Calculated properties

Formula, Symmetry, System, Method, Remark, Specific surface energy [J m-2]
NaCl-type GaTe, -, "(001) face, t_film = 8.7 Å", HSE06, doubtful: it includes the strain energy of another functional's geometry, 0.2
Ra2LaOsO6, Fm-3m, "(110) face, t_film = 6.1 Å", PBEsol, not the ground state, 1.1
LaRuGe3, I4mm, "(100) face, t_film = 8.8 Å", BLYP, doubtful: it includes the strain energy of another functional's geometry, 0.7
Zr2AlSi2, C2/c, "(010) face, t_film = 7.8 Å", optB88-vdW, doubtful: it includes the strain energy of another functional's geometry, 1.8